DFT results

Mg-Si co-doped h-BN-like GaN (16.7% Mg, 16.7% Si of cation sites), constrained to be planar, Ga32Mg8Si8N48 SQS supercell, one configuration, coherent with wurtzite (0001) at +2% biaxial strain
functional: r2SCAN
remark: not checked against measurements
unit-cell edge length a: 3.235 Å
c-axis lattice parameter: 4.762 Å